Simulation summary

According to r2SCAN, Hg2Y (P6/mmm, No. 191) has a largest atomic moment of 0.14 μB, a magnetisation of 0.04 T, a size of the spin polarisation at Fermi level of 31 % and a lead of parallel spins over the best other order of 11 meV per magnetic atom. According to r2SCAN, AuPd2Er5 (P4/ncc, No. 130) (remark: 4f moments left out) has a largest atomic moment of 0.05 μB, a magnetisation of 0.05 T, a size of the spin polarisation at Fermi level of 3 % and a lead of parallel spins over the best other order of 5 meV per magnetic atom. According to r2SCAN, Fe2Ga5Si (Pnnm) has a largest atomic moment of 0.59 μB, a magnetisation of 0.10 T, a size of the spin polarisation at Fermi level of 100 % and a lead of parallel spins over the best other order of 12 meV per magnetic atom. At the HSE06 level, CdCuGeO4 (P21/c, No. 14) (remark: the magnetic order is undecided) shows a largest atomic moment of 0.76 μB, a magnetisation of 0.00 T and a lead of parallel spins over the best other order of 0.0 meV per magnetic atom. At the r2SCAN+rVV10 level, Sn8Ge23TcTe32 (Cm) shows a largest atomic moment of 3.42 μB, a magnetisation of 0.00 T and a lead of parallel spins over the best other order of -62 meV per magnetic atom. According to r2SCAN, GaFe11Y (P4/nmm, No. 129) has a largest atomic moment of 2.85 μB, a magnetisation of 1.94 T, a size of the spin polarisation at Fermi level of 47 % and a lead of parallel spins over the best other order of 46 meV per magnetic atom. At the r2SCAN level, NiCoFe2Sb8 (P-1, No. 2) shows a largest atomic moment of 1.56 μB, a magnetisation of 0.01 T, a size of the spin polarisation at Fermi level of 18 % and a lead of parallel spins over the best other order of -25 meV per magnetic atom. At the r2SCAN level, VFe3Co4 (Im-3m) shows a largest atomic moment of 3.10 μB, a magnetisation of 2.04 T, a size of the spin polarisation at Fermi level of 30 % and a lead of parallel spins over the best other order of 14 meV per magnetic atom.